Calculations on a (10-10)-oriented surface of trigonal BiHfSbO6 (P-31c) (half a plane of Bi2O4 termination above HfSb) with r2SCAN yield a displacement of surface bismuth atoms away from the middle of the slab of -0.18 Å.

With r2SCAN+rVV10, we obtain for a (10-14)-oriented surface of rhombohedral Sn4As3 (R-3m) (Sn termination above As) a displacement of surface tin atoms away from the middle of the slab of -0.34 Å.

Calculations on a (001)-oriented surface of orthorhombic La3Ni (Pnma) (Ni termination above La) with r2SCAN yield a displacement of surface nickel atoms away from the middle of the slab of -1.09 Å.

Calculations on a (010)-oriented surface of orthorhombic Sc2SiS (Cmcm) (S termination above Sc) with r2SCAN yield a displacement of surface sulfur atoms away from the middle of the slab of 0.08 Å.

With r2SCAN+rVV10, we obtain for the (010) surface of BaCaZnP2 (Cmc21) (ending in Ba over P) a displacement of surface barium atoms away from the middle of the slab of -0.20 Å.

Calculations on a (112)-oriented surface of CuAu-ordered InAlAs2 (P-4m2) (As termination above InAl) with r2SCAN+rVV10 yield a displacement of surface arsenic atoms away from the middle of the slab of 0.26 Å.

Calculations on the (10-1) surface of Sc2Te3 (P21/m) (ending in Te over Te and Sc) with r2SCAN+rVV10 yield a displacement of surface tellurium atoms away from the middle of the slab of 0.04 Å.

Calculations on a (010)-oriented surface of monoclinic Cu2VO3(PO4) (Cm) (Cu termination above 2 O) with r2SCAN yield a displacement of surface copper atoms away from the middle of the slab of -0.81 Å.

Calculations on a (100)-oriented surface of beta-gold monoselenide (C2/m) (Se termination above 2 Au) with r2SCAN+rVV10 yield a displacement of surface selenium atoms away from the middle of the slab of 0.05 Å.

With r2SCAN, we obtain for a (101)-oriented surface of tetragonal YCo4B4 (P4_2/nmc) (half a plane of Y2B2 termination above Co, Co2B3, Co, Co, Co2B3, Co, Y2B2 and Co) a displacement of surface boron atoms away from the middle of the slab of -0.29 Å and a displacement of surface yttrium atoms away from the middle of the slab of 0.01 Å.

Calculations on the (100) surface of zinc-blende MgSe (F-43m) (ending in half a plane of Mg over Se) with r2SCAN+rVV10 yield a displacement of surface magnesium atoms away from the middle of the slab of -1.12 Å.

Calculations on a (001)-oriented surface of orthorhombic BaPdSb2 (Cmcm) (BaPdSb2 termination above BaPdSb2) with r2SCAN+rVV10 yield a displacement of surface barium atoms away from the middle of the slab of -0.06 Å, a displacement of surface palladium atoms away from the middle of the slab of -0.30 Å and a displacement of surface antimony atoms away from the middle of the slab of -0.01 Å.

With r2SCAN+rVV10, we obtain for a (21-30)-oriented surface of hexagonal Sr4OCl6 (strontium oxide chloride) (P6_3mc) (Cl termination above Cl (out of SrOCl), Cl, half a plane of Sr, Sr, 2 Cl, half a plane of Sr, SrO (out of SrOCl) and Cl) a displacement of surface chlorine atoms away from the middle of the slab of -0.03 Å.

With r2SCAN, we obtain for the (010) surface of BiNbO4 (P-1) (ending in 2 O over Bi) a displacement of surface oxygen atoms away from the middle of the slab of -0.07 Å.

Calculations on a (110)-oriented surface of cubic SrBi3 (Pm-3m) (half a plane of Bi termination above SrBi) with r2SCAN+rVV10 yield a displacement of surface bismuth atoms away from the middle of the slab of -0.25 Å.

With r2SCAN+rVV10, we obtain for a (01-111)-oriented surface of tetradymite-type Sb2Te2Se (Te termination above Sb) a displacement of surface tellurium atoms away from the middle of the slab of -0.05 Å.

With r2SCAN, we obtain for a (001)-oriented surface of orthorhombic Na3Ca2BiO6 (Fddd) (Na termination above CaO2) a displacement of surface sodium atoms away from the middle of the slab of -0.15 Å.

With r2SCAN, we obtain for a (10-10)-oriented surface of trigonal Mg2Pd3Sn (P-3m1) (half a plane of PdSn termination above MgPd) a displacement of surface palladium atoms away from the middle of the slab of -0.31 Å and a displacement of surface tin atoms away from the middle of the slab of -0.04 Å.

With r2SCAN, we obtain for a (10-10)-oriented surface of hexagonal ZrNiAl (P-62m) (Zr termination above Ni) a displacement of surface zirconium atoms away from the middle of the slab of -0.14 Å.

With r2SCAN, we obtain for a (0001)-oriented surface of hexagonal perovskite Ba3MgRu2O9 (half a plane of Mg termination above 3 O) a displacement of surface magnesium atoms away from the middle of the slab of -0.46 Å.

With r2SCAN, we obtain for the (301) surface of CoPd8 (I4/mmm) (ending in CoPd8 over CoPd8) a displacement of surface palladium atoms away from the middle of the slab of -0.01 Å and a displacement of surface cobalt atoms away from the middle of the slab of -0.16 Å.

Calculations on a (100)-oriented surface of orthorhombic LaGaOSe2 (Pca2_1) (half a plane of O termination above Ga) with r2SCAN yield a displacement of surface oxygen atoms away from the middle of the slab of -0.49 Å.

With r2SCAN, we obtain for the (110) surface of Zn2TiO4 (Imma) (ending in half a plane of Zn over ZnTiO4) a displacement of surface zinc atoms away from the middle of the slab of -0.74 Å.

With r2SCAN+rVV10, we obtain for a (010)-oriented surface of monoclinic Zn(BF4)2 (zinc fluoborate) (C2/c) (2 F termination above 2 B (out of B2F4), 4 F (out of B2F4), 2 F and Zn) a displacement of surface fluorine atoms away from the middle of the slab of 0.05 Å.

Calculations on the (100) surface of Ti2Mo2C3 (C2/m) (ending in half a plane of C over TiMo) with r2SCAN yield a displacement of surface carbon atoms away from the middle of the slab of -0.11 Å.

Calculations on the (110) surface of SrIrP (P213) (ending in half a plane of Sr over SrIrP) with r2SCAN yield a displacement of surface strontium atoms away from the middle of the slab of -0.24 Å.

With r2SCAN, we obtain for a (101)-oriented surface of tetragonal DyNiSb2 (P4/nmm) (Sb termination above NiSb) a displacement of surface antimony atoms away from the middle of the slab of 0.17 Å.

Calculations on a (100)-oriented surface of orthorhombic SrMg2Ag (Cmcm) (SrMg2Ag termination above SrMg2Ag) with r2SCAN yield a displacement of surface strontium atoms away from the middle of the slab of 0.01 Å, a displacement of surface silver atoms away from the middle of the slab of -0.13 Å and a displacement of surface magnesium atoms away from the middle of the slab of -0.10 Å.

Calculations on the (100) surface of Nb2CrB2 (P4/mbm) (ending in half a plane of Cr over B) with r2SCAN yield a displacement of surface chromium atoms away from the middle of the slab of 0.20 Å.

With r2SCAN, we obtain for a (100)-oriented surface of orthorhombic CuB4O7 (copper tetraborate) (Cmcm) (O termination above B) a displacement of surface oxygen atoms away from the middle of the slab of 0.07 Å.

With r2SCAN, we obtain for the (110) surface of Gd2Ti2O7 (C2/m) (ending in O over O and Gd) a displacement of surface oxygen atoms away from the middle of the slab of -0.01 Å.

With r2SCAN, we obtain for a (110)-oriented surface of cubic PdBe5 (F-43m) (half a plane of Be termination above PdBe3) a displacement of surface beryllium atoms away from the middle of the slab of -0.15 Å.